| compound | space group | system | functional | remark | result |
|---|---|---|---|---|---|
| YAl₂ | Fd3̄m, No. 227 | Al-site vacancy | r2SCAN + dilute-defect thermodynamics | this method missed its lab check on diffusion in compounds | apparent activation energy of defect formation at 300 °C in the perfectly stoichiometric compound 1.74 eV; apparent activation energy of defect formation at 300 °C for a 0.2 at.% Al excess 2.34 eV; apparent activation energy of defect formation at 300 °C for a 0.2 at.% Y excess 1.04 eV |
| Ni₅SrP₃ | Cmcm, No. 63 | crystal structure from r2SCAN, cell edges a, c, b in order of increasing length | LAK | - | average carrier speed at the Fermi level 2.97 ×10⁵ m/s |
| grain-boundary Mo in fcc Ir, S11 (113)[11̄0] symmetric tilt boundary | - | 1 solute atom per 0.86 nm² | RPBE | only its sign in r2SCAN was checked against measurements | ΔW_sep per solute atom (Rice-Wang), solute at the most stable site of either fracture surface, negative for embrittlement 0.04 eV |
| Si dangling bond (two Si and one O back bonds) near the interface of HfO₂ on Si(001) with a SiO₂ interlayer | - | 0.5 Å into the Si from interface 4, the lower (001) face of Si against SiO2, total charge +1, reaction: Si-F → bare Si + F in a nearby bond | DFT-r2SCAN | one path at one site in one model; not checked against measurements | reverse barrier 0.95 eV |
| bare InP(110) surface | - | reaction Ga(C2H5)3(g) → Ga(C2H5)2* + C2H5* (dissociative adsorption; Ga(C2H5)2 goes to the P atom and C2H5 to the In atom) at two top atoms that surface each other across a trough (bare In and bare P), in-plane supercell area 1.47 nm² | RPBE//r2SCAN+rVV10 | r2SCAN+rVV10 missed its lab check on barriers | activation barrier from the adsorbed state 0.19 eV; ΔETS with reactants at infinite separation as reference 0.19 eV; reverse barrier 0.10 eV |
| gaseous BHFCl | - | name: chlorofluoroborane | r2SCAN-D4//ωB97X-D3(BJ) | not checked against measurements; the ion is at best metastable | EA_adiab -0.09 eV; vertical detachment energy of the anion 1.03 eV |
| bare Rh(111) | - | C atom (bonded to H, 2 C and Ru; C-C 1.45 to 1.46 Å, C-Ru 2.09 Å) of intact adsorbed Ru(EtCp)2, coverage 1.01 per nm² | PBEsol ΔSCF on r2SCAN+rVV10 geometries | its lab check passed, but had no case like this; partly dissociated, with a bond stretched by over 18% | binding energy of the C 1s photoemission line (zero at the Fermi level, calibrated using one measured line) 284.20 eV |
| CH₃-functionalized a-SiO₂ with 4.1 Si-CH₃ sites per nm² | - | C atom (in C3H6O2; bonded to 3 H and C) of reacted EtCOOH (turned into C4H9O2 (with CH3 from the slab, on Si)), at a coverage of 0.69/nm² | r2SCAN ΔSCF on r2SCAN+rVV10 geometries | not checked against measurements; one small patch, and a learned potential made the glass; other products may be lower | core-level C 1s binding-energy shift (relative to C bonded to 3 H and C in gaseous EtCOOH) -1.12 eV; initial-state part of the C 1s shift (relative to C bonded to 3 H and C in gaseous EtCOOH) -0.27 eV; final-state (screening) part of the C 1s shift (relative to C bonded to 3 H and C in gaseous EtCOOH) -0.85 eV |
| the reactant complex of the gas-phase oxidative addition RhCl(PF3)2 + SiH2Cl2 → Rh(SiH2Cl)Cl2(PF3)2 | - | singlet | r2SCAN-D4//ωB97X-D3(BJ) | not checked against measurements | H − H(separated reactants) at 298 K -69.4 kJ mol⁻¹ |
| Fd-3m Si_(1−x)Te_x with x = 1.85% (9.2×10²⁰ substitutional Te atoms per cm³) | - | neutral dopants arranged periodically, fixed undoped r2SCAN cell, without spin-orbit interaction | HSE06 on r2SCAN geometries | this method missed its lab check | optical effective mass of the undoped host in the rigid-band approximation at the same electron concentration 0.359 m_0; unscreened intraband plasma energy ħω_p of the dopant-free host with the Fermi level rigidly shifted to the same electron density 2.65 eV |
| amorphous HfO₂ surface with an OH density of 6.7 nm⁻² | - | reaction Hf(NMe2)4 → HfC8H24N4(H)* (in which the surface's O-H bond parts, with what it took from the surface in brackets; Hf(NMe2)4 = tetrakis(dimethylamido)hafnium) at a full inhibitor layer of acetylacetone (enol) (bound by Hacac + OH* → C5H7O2* + H2O; 3.3 per nm²), less one molecule per cell,, in-plane cell area 1.19 nm² | r2SCAN+rVV10 | not checked against measurements; from a constrained structure, not a true saddle; one patch of a glass that a learned potential made; the top may be a constrained point on the way into the layer | ΔE‡ relative to the separated reactants -0.34 eV; ΔETS = ETS(with inhibitor) − ETS(without inhibitor), best site on each surface 2.11 eV |
| hafnon (HfSiO₄) | - | silicon–oxygen divacancy (V_Si–V_O), in the q = -2 charge state | DFT-r2SCAN | - | Bader atomic charge at a single Si site (distance to defect centre: 3.3 Å) 3.18 e; Bader atomic charge at a single O site (distance to defect centre: 3.5 Å) -1.49 e; q_Bader(O) averaged over 2 atoms 3.7 Å from the defect center -1.48 e; q_Bader(Hf) averaged over 2 atoms 3.8 Å from the defect center 2.67 e; Bader atomic charge at a single O site (distance to defect centre: 4.1 Å) -1.49 e; Bader atomic charge at a single O site (distance to defect centre: 4.5 Å) -1.51 e |
| gaseous Zr(OH)2⁺ | - | cation of: dihydroxozirconium | ωB97M-V//ωB97X-D3(BJ) | - | spin multiplicity of the ground state 2 |
| glassy TiSi₂O₆ | - | reaction Ti-O + H2O → Ti-OH + H-O of one molecule with one Ti-O bond, at one 2.18 Å bond picked for a low transition state and for a low product, with the attacked Ti bonded to 6 O, and the leaving O to 3 Ti at angles of 92° and 98° to the bond, in the product | r2SCAN+rVV10 | a learned potential made the glass; other bonds change too | Bader charge on the attacked Ti atom 2.32 e; partial charge (Bader) on the leaving O -1.25 e; AIM charge on the oxygen atom from the reactant molecule -1.24 e; transferred-H Bader charge 0.65 e |
| InGaZnO4 | P2/m | Mg on Zn's site next to a vacancy of Ga, Ga and Zn ordered in rows, charge -3, atom: Mg with 5 O at 1.96 to 2.06 Å, part of the defect | DFT-r2SCAN | - | ground-state partial charge on magnesium from Bader analysis 1.67 e |
| Sc-doped polar orthorhombic HfO₂ (Pca2₁) with Sc on 18.8% of cation sites and charge-compensating vacancies on 4.69% of O sites | - | fully relaxed, one Hf₂₆Sc₆O₆₁ special quasirandom structure (SQS), single-domain, x_1 along the long axis and x_3 along P, with P referenced to fluorite | DFT-PBEsol | not checked against measurements; the polar phase is strongly distorted; a more distorted form of the stress-free polar phase is lower | second-order elastic constant C44 64 GPa; second-order elastic constant C55 48 GPa; second-order elastic constant C66 84 GPa |
| amorphous HfO2 between TiN(001) electrodes with 5.2 more O per nm² | - | Ti atom (bonded to 5 N at 1.97 to 2.14 Å; 2.3 Å from the defect's centre; in the electrode's outer plane) at an O vacancy (2.1 Å into the amorphous HfO2 from the electrode's outer plane) in a stack | LAK ΔSCF on r2SCAN geometries | atoms' shifts narrowly missed their lab check; one small model of the interface; the stack has a lower, rebuilt form; includes a wider rearrangement of the stack; atoms move off their sites | XPS binding-energy shift of Ti 2p from the same atom's defect-free value -0.69 eV |
| process e⁻ + V(SiH₃)Cl₃ → VCl₃ + SiH₃⁻ (dissociative attachment, gas phase) | - | - | B2GP-PLYP-D3(BJ)//ωB97X-D3(BJ) | not checked against measurements; spin-contaminated | Eth (thermochemical, 0 K) 0.08 eV |
| gaseous SbH2 | - | name: antimony dihydride | r2SCAN-D4//ωB97X-D3(BJ) | not checked against measurements | vertical IP 8.87 eV; IE_ad 8.88 eV; EA_v 1.25 eV; EA_adiab 1.27 eV; vertical detachment energy of the anion 1.26 eV |
| diamond cubic Si | Fd-3m | Rh on Si's site, charge 0, spin 1/2, about C3v symmetry, nucleus: Rh with 4 Si at 2.30 to 2.34 Å, part of the defect, 2.34 Å from the atom with the most spin | PBEsol on HSE06 geometries | transition-metal guests' couplings missed their lab check; sensitive to the k-mesh; the orbital term is left out, and may be large | isotropic ¹⁰³Rh hyperfine coupling a -1.31 MHz; axial ¹⁰³Rh hyperfine coupling b (A∥ = a + 2b) -12.5 MHz |
| AlRu | Pm3̄m, No. 221 | B interstitial, lowest-energy site, B coordinated by 2 Al and 4 Ru | DFT-r2SCAN | rough, from a coarse k-mesh | V_rel 10.1 Å3 |
| isolated Cu adatom at an Si-alloyed A-type step edge on Cu(111) (Si in alternate edge sites) | - | - | transition-state theory on r2SCAN+rVV10 | this method missed its lab check on barriers; the added element's arrangement is assumed | k_hop,down per path (T = 25 °C) 1.1e+07 s⁻¹; k_hop,down per path (T = 100 °C) 1.3e+08 s⁻¹; k_hop,down per path (T = 250 °C) 2.1e+09 s⁻¹; k_hop,down per path (T = 400 °C) 9.7e+09 s⁻¹ |
| InAs | - | Te-on-As substitution, charge state +1, free-carrier scattering neglected, defect concentration 1 × 10²⁰ cm⁻³ | r2SCAN + T-matrix and Boltzmann transport | this method missed its lab check on dopants that give free carriers; the defect's scattering is probably a little low; the host's gap nearly or wholly closes in this functional | average inverse phonon lifetime due to defects at 0.5 THz 0.031 ns⁻¹; average inverse phonon lifetime due to defects at 1 THz 1.9 ns⁻¹; average inverse phonon lifetime due to defects at 1.5 THz 24 ns⁻¹; average inverse phonon lifetime due to defects at 2 THz 9.5 ns⁻¹ |
| CFCOH_ads on ruthenium (0001) | - | - | detailed balance with unit sticking on rev-vdW-DF2 | this method missed its lab check on binding energies | log₁₀ of the desorption rate coefficient in s⁻¹ at 200 °C -28.3; log₁₀ of the desorption rate coefficient in s⁻¹ at 300 °C -20.2; log₁₀ of the desorption rate coefficient in s⁻¹ at 400 °C -14.6 |
| TiSi | Pnma, No. 62 | free-standing (100) nanofilm (thickness 1.3 nm), 16 atomic planes, Ti termination top and bottom, bulk-truncated d12(Ti–Si) = 0.86 Å, 300 K, I ∥ [010] | PBEsol on rescaled r2SCAN geometries | not checked against measurements; very sensitive to the Fermi level | ballistic-limit G/W (chemical potential shift Δμ = -0.2 eV) 5.13 G₀/nm; ballistic-limit G/W (chemical potential shift Δμ = -0.1 eV) 4.55 G₀/nm; ballistic-limit G/W (chemical potential shift Δμ = +0.1 eV) 4.02 G₀/nm; ballistic-limit G/W (chemical potential shift Δμ = +0.2 eV) 5.18 G₀/nm |
| bare α-Al₂O₃ (0001) substrate | - | surface O atom (bonded to 3 Al, and to Hf of the adsorbate; 0.2 Å below the adsorbate-free surface's top heavy atom; one of 2 alike) beside the adsorbed product of the step HfCl3* → HfCl2* + Cl* (earlier: HfCl4 dissociates at its bond to Cl), at a coverage of 0.73/nm² | r2SCAN ΔSCF on r2SCAN+rVV10 geometries | its lab check passed, but had no case like this; the product may have lower forms | EB(O 1s) (adsorbate-free surface E_vac = 0, calibrated to one experimental line) 536.31 eV; O 1s CLS relative to the substrate component 0.97 eV; initial-state contribution to the O 1s core-level shift relative to the substrate peak 0.95 eV; final-state relaxation term in BE(O 1s) − BE(substrate O 1s) 0.02 eV |
| La-doped wurtzite GaN with La on 8.33% of cation sites | - | (0001) film, εxx = εyy = -2%, single SQS cell (Ga₄₄La₄N₄₈), single ferroelectric domain | DFT-PBEsol | the same calculation in r2SCAN+rVV10 missed its lab check | effective piezoelectric coefficient d33,f of a clamped film along the film normal 1.92 pm/V |
| non-crystalline Ga₂O₃ | - | O atom (bonded to 3 Ga; 2.81 Å from the defect) at interstitial H (charge -1; as H on metal; nearest metals Ga at 1.6 Å, Ga at 1.9 Å, Ga at 2.8 Å, Ga at 2.9 Å and Ga at 2.9 Å) | LAK on r2SCAN geometries | such values missed their lab check; a learned potential made the glass; usually not the lowest form at this charge | C_Q(¹⁷O) 3.08 MHz |
| gas-phase dissociative ionization e⁻ + Ru(EtCp)Me(CO)2 → Ru(EtCp)(CO)2 + CH3⁺ + 2 e⁻ | - | - | ωB97M-V//ωB97X-D3(BJ) | not checked against measurements | Eth (thermochemical, 0 K) 12.08 eV |
| complex of one oxygen vacancy and 2 fluorine atoms near the a-HfO₂/a-In₃GaZn₂O₈ interface | - | in the amorphous In₃GaZn₂O₈, 2.9 Å away from interface 1 | HISS | one site in one model; includes a wider rearrangement of the stack; a lower structure may be missing; not checked against measurements | total binding energy with respect to 2 isolated F atoms (positive = stable), Fermi level at the a-In₃GaZn₂O₈ valence band edge 3.65 eV; energy released on binding 2 free F atoms, for EF at mid-gap of amorphous In₃GaZn₂O₈ 6.84 eV |
| perovskite BaTiO3 | - | (110) film clamped to the lattice of SrRuO3, space group Amm2, pseudocubic axes a ≤ b | DFT (LDA) | the same calculation in r2SCAN+rVV10 missed its lab check; the cell is polar, so this may be a frozen ferroelectric's response; r2SCAN+rVV10 missed a lab check of how strain shifts anatase's soft mode | frequency of the a-polarised soft phonon 173 cm-1; frequency of the soft mode polarized along b 173 cm-1; frequency of the soft mode polarized along c 156 cm-1; a-axis soft-mode contribution normalized to the a-axis ionic dielectric constant 0.12; soft-mode dielectric strength normalised to the sum over all polar phonons (E ∥ b) 0.12; soft-mode fraction of the ionic dielectric tensor component ε_ion,cc 0.97 |
| In-Zn-O in the amorphous phase (In:Zn at. ratio 1:5) | - | Zn atom (bonded to 4 O; 3.22 Å from the defect) at an O vacancy (charge +2; the missing O was bonded to 4 Zn; nearest metals Zn at 1.9 Å, Zn at 2.0 Å, Zn at 2.1 Å, Zn at 2.5 Å and Zn at 2.9 Å) | DFT-r2SCAN | such values missed their lab check; a learned potential made the glass | electric quadrupole interaction constant C_Q(⁶⁷Zn) -16.4 MHz; EFG asymmetry parameter η 0.55 |